Computed values

r²SCAN+D3(BJ) predicts that a Se-for-Br substitution in NbBr2I2 (#71) (1 in every 12 substituted) has a M_tot per cell of 1 μ_B and a largest atomic spin magnetic moment of 0.544 μ_B. r²SCAN+rVV10+SOC predicts that a P-for-Se substitution in In3Se2 (#166) (1 in every 14 substituted) has a near-Fermi-level density of states (DOS, window half-width ≈ 0.4 eV) of 0.290 states/eV per atom. WC predicts that a (010)-oriented surface of GaMnMg2N4 (#31) (d_slab = 11.4 Å) has a largest atomic spin magnetic moment of 1.676 μ_B. rev-vdW-DF2 predicts that La5Ir2Sb (Fmmm) has a near-Fermi-level density of states (DOS, window half-width ≈ 0.4 eV) of 0.903 states/eV per atom. HSE12+SOC predicts that a slab model of the (010) surface of Sn2Pb3Se5 (approx. thickness: 9 Å, orientation: {100} (parent cubic basis), substitution: Ge for outermost Sn) has a calculated direct gap E_g,dir of 0.507 eV. DFT (PBEsol) gives the (110) surface of Ba4Mg5Y (P4/mmm) (5.8 Å film) a specific surface energy of 0.51 J/m². DFT (r2SCAN) predicts that MgScZnIn (F-43m) has a formation energy of -0.31 eV per atom. PET-OMat-S+D3(BJ) (machine-learned potential) gives MoWS3Te (#6) (remark: without LO-TO splitting) a highest Γ-point phonon frequency of 433 1/cm. r²SCAN+D3(BJ) gives a W-for-Mg substitution in bridgmanite (magnesium metasilicate) (#62) (1 in every 8 substituted) a M_tot per cell of 2 μ_B and a largest atomic spin magnetic moment of 1.082 μ_B. DFT (r2SCAN) predicts that a (11-20)-oriented surface of Cu2NiCo4 (#160) (d_slab = 3.7 Å) has a specific surface energy of 2.32 J/m². DFT (PBEsol) predicts that a (010)-oriented surface of Zn5RhY6 (#65) (d_slab = 14.8 Å) has a near-Fermi-level density of states (DOS, window half-width ≈ 0.2 eV) of 0.758 states/eV per atom. hybrid DFT (HSE06) predicts that the (010) surface of Ag2MnCr2S6 (C2/m) (5.1 Å film) has a largest atomic spin magnetic moment of 3.640 μ_B.